Calculated properties

wurtzite GaN (space group P63mc), interstitial F, charge 0, spin 1/2, about Cs symmetry, nucleus: Ga with 4 N at 1.95 Å, 1.95 Å from the atom with the most spin, mean of 2 alike by DD-PBE0 on HSE06 geometries (remark: this charge is never the stable one; the isotropic part lacks core polarization) → ⁶⁹Ga isotropic hyperfine coupling -66.4 MHz, Ga-69 dipolar hyperfine constant A_dip (A∥ = A_iso + 2A_dip) -1.52 MHz
a free-standing (001) film of 6 cation layers cut from θ (C2/m) Al2O3, indexed on a 11.8 × 2.9 × 5.6 Å cell, 2×1 cell, with 5 H2O taken up on each face per 34 Å² cell by r2SCAN+rVV10 (remark: not checked against measurements) → mean cation–O bond length for 3-coordinate O at the surface 1.79 Å, mean Bader charge qB of μ_3-O at the surface -1.66 e, mean cation–O bond length for 4-coordinate O at the surface 1.93 Å, mean Bader charge qB of μ_4-O at the surface -1.68 e, avg. M–OH bond length (surface OH, bound to 1 cation) 1.74 Å, net Bader charge averaged over surface OH units each bonded to 1 metal ion -0.80 e
Pd_Mo in free-standing monolayer 2H-MoTe2 by r2SCAN+rVV10 (remark: a lower bound, as the guest's own compounds aren't counted; not checked against measurements) → formation energy in charge state 0, Mo-rich conditions, with Pd in equilibrium with fcc Pd 2.09 eV, formation energy in charge state 0, Te-rich conditions, with Pd in equilibrium with fcc Pd 1.43 eV
aqueous transformation of the reactants H2O2 and Zn(OH)(OSn(OH)3)(H2O)2 into the products Zn(OH)(OOH)(H2O)2 and Sn(OH)4, 1 molar in pure water, molecules treated as undissociated, explicit solvent omitted by PBE0-D3(BJ)/SMD//B3LYP-D4 (remark: checked against only a few measurements) → Gibbs free energy change for the reaction at 25 °C 5.8 kJ mol⁻¹
step c-[CH2CH2CH2CH2CH2CH2](ad) → c-[CH2CH2CH2CH2CH2CH](ad) + H(ad) on the Si-terminated (112) facet of tetragonal-phase WSi2 by harmonic transition-state theory on RPBE//rev-vdW-DF2 (remark: the reactant is unbound in this method, so this means little) → log10(kf/s⁻¹) at 200 °C -2.9, log10(kf/s⁻¹) at 300 °C -0.3, log10(kf/s⁻¹) at 400 °C 1.6
Nb-substituted In2O3 (Ia-3, 6.25% of the In sublattice, dopant concentration 1.9×10²¹ cm⁻³), periodically repeated neutral dopants, site with 6 O neighbors and point symmetry 2, r2SCAN lattice constants of the pristine host, no SOC by HSE06 on r2SCAN geometries (remark: not checked against measurements; another form is close in energy, and other methods may prefer it) → EF relative to the CB edge (undoped host, equal number of excess electrons, jellium countercharge) 1.774 eV
monoclinic hafnium oxide, ruthenium interstitial defect, defect charge -1, electron spin 1/2, point symmetry ~C1 by PBEsol on HSE06 geometries (remark: this charge is never the stable one) → combined contribution of all hafnium atoms to the net spin magnetisation 0.03 electrons, combined contribution of all oxygen atoms to the net spin magnetisation 0.22 electrons, combined contribution of all ruthenium atoms to the net spin magnetisation 0.75 electrons
formation of Ru(CO)* and CO* from Ru(CO)2* on the (0001) facet of Ru already carrying 7.9 CO* per nm², surface cell area 1.02 nm² by rev-vdW-DF2 (remark: this method puts whole depositions too far uphill; an adsorbed state may be short-lived) → reaction energy at infinite separation of the adsorbed species 0.05 eV
amorphous InGaZnO_x (In/Ga/Zn molar ratio 4/1/1), In atom (with a share of the trapped electrons; neighbours O at 2.15, 2.16, 2.30, 2.37 and 2.48 Å; nearest metal In at 2.82 Å; 2.36 Å from the defect) at interstitial H (charge -1; as a hydroxyl; nearest metals In at 2.4 Å, Zn at 2.5 Å, In at 2.5 Å, In at 2.8 Å and In at 2.9 Å) by r²SCAN (remark: a learned potential made the glass; metals trap two of the electrons, and in HSE06 such forms are almost never as stable as charge +1; includes a lasting rearrangement of the glass) → increase in s-electron count within the atomic sphere relative to the same atom without the defect 0.07
orthorhombic copper disulfide (CuS2) (space group Pnnm, #58), structure optimized with r2SCAN, axes chosen so that b > a > c by HSE → average Fermi velocity 7.40 ×10⁵ m/s
MgO (space group Fm-3m), Au on Mg's site, in its lowest form at each charge by HSE (remark: the spin is unsure; the supercell may bias an open shell's anisotropy; not checked against measurements) → formation energy change ΔE_form at the VBM for defect charge +1 and a -1.5% hydrostatic change in cell volume 119 meV, formation energy change ΔE_form at the VBM for defect charge +1 and a +1.5% hydrostatic change in cell volume -114 meV, formation energy relative to the unstrained crystal at -2% biaxial strain in the (001) plane, most stable orientation, defect charge +1, Fermi energy at the valence band edge 291 meV, formation energy relative to the unstrained crystal at +2% biaxial strain in the (001) plane, most stable orientation, defect charge +1, Fermi energy at the valence band edge -157 meV, change in defect formation energy at -1% strain under uniaxial stress along [110] for charge state +1, most favorable orientation, Fermi level at the VBM 84 meV, change in defect formation energy at +1% strain under uniaxial stress along [110] for charge state +1, most favorable orientation, Fermi level at the VBM -4 meV
amorphous InGaZnO_x (In/Ga/Zn molar ratio 3/1/1), O atom (neighbours Ga at 1.88 Å (which has 4 O), Zn at 2.04 Å (3 O), In at 2.12 Å (5 O), Zn at 2.15 Å (5 O); 2.56 Å from the defect) at an O vacancy (charge 0; the missing O was bonded to 2 In and 2 Zn; nearest metals In at 1.8 Å, Zn at 2.0 Å, Zn at 2.1 Å, In at 2.4 Å and Zn at 3.2 Å), broadened by 1 eV, energy scale aligned to the experimental peak of ZnO by r2SCAN with a full core hole (remark: not checked against measurements; a learned potential made the glass) → absolute height of the 1st of 2 peaks in the oxygen K-edge absorption spectrum 1.22 Mb, oxygen K-edge photoabsorption cross section at peak 2 of 2 0.93 Mb